First-principles data

Q: What does r2SCAN meta-GGA give for Lu4YB2N2 (P-3m1, trigonal) (remark: the magnetic order is undecided)?
A: The net moment is 0.15 μB per atom.

Q: What does r2SCAN meta-GGA give for Li2CuBeP2 (P-4m2, tetragonal)?
A: The net moment is 0.00 μB per atom.

Task: estimate the DFT (PBEsol) result for LaRu2GaGe (I4mm, tetragonal).
Answer: net moment 0.00 μB per atom

Q: What does r2SCAN meta-GGA give for AgBiS2 (C2/m, monoclinic)?
A: The net moment is 0.00 μB per atom.

Task: estimate the r2SCAN meta-GGA result for NaLiMgGeO4 (Pc, monoclinic).
Answer: net moment 0.00 μB per atom

Q: What does r2SCAN+rVV10 give for NaTlBi2 (P4/mmm, tetragonal)?
A: The net moment is 0.00 μB per atom.

Q: What does r2SCAN meta-GGA give for LiMnSb (P-3m1, trigonal)?
A: The net moment is 0.00 μB per atom.

Q: What does r2SCAN+rVV10 give for TlInSiS4 (I222)?
A: The net moment is 0.00 μB per atom.

Q: What does r2SCAN meta-GGA give for Hf3Nb4Ag (P4/mmm, tetragonal)?
A: The net moment is 0.00 μB per atom.

Task: estimate the r2SCAN meta-GGA result for LuScS2 (R-3m, rhombohedral).
Answer: net moment 0.00 μB per atom

Task: estimate the r2SCAN meta-GGA result for YAlGe (Cmcm).
Answer: net moment 0.00 μB per atom

Q: What does r2SCAN meta-GGA give for Hf2ON2 (Immm)?
A: The net moment is 0.00 μB per atom.

Task: estimate the r2SCAN+D4 result for LiCd2BrCl4 (P3m1, trigonal).
Answer: net moment 0.00 μB per atom

Task: estimate the DFT (PBEsol) result for elpasolite-type K2NaGaF6 (Fm-3m, cubic).
Answer: net moment 0.00 μB per atom

Q: What does r2SCAN+rVV10 give for CsRbH2Br4 (C2/m, monoclinic)?
A: The net moment is 0.00 μB per atom.

Task: estimate the DFT (PBE) result for Ac3Ga (Cmcm).
Answer: net moment 0.00 μB per atom

Task: estimate the r2SCAN+rVV10 result for TlGaAs2 (Pmn21, orthorhombic).
Answer: net moment 0.00 μB per atom

Q: What does r2SCAN+rVV10 give for SeO2 (Pnma, orthorhombic)?
A: The net moment is 0.00 μB per atom.

Q: What does optB86b-vdW give for TaMo2SbS6 (C2/m, monoclinic)?
A: The net moment is 0.00 μB per atom.

Task: estimate the DFT (PBEsol) result for LaCoSn2 (Cmcm, orthorhombic).
Answer: net moment 0.00 μB per atom

Task: estimate the r2SCAN+rVV10 result for K2TiO2F2 (P21/m, monoclinic).
Answer: net moment 0.00 μB per atom

Task: estimate the HSE06 hybrid DFT result for CsCl-type SrS.
Answer: net moment 0.00 μB per atom

Q: What does r2SCAN meta-GGA give for Na2Si(O2)3 (P321, trigonal)?
A: The net moment is 0.00 μB per atom.

Q: What does r2SCAN meta-GGA give for YbIrIn5 (P4/mmm, tetragonal)?
A: The net moment is 0.00 μB per atom.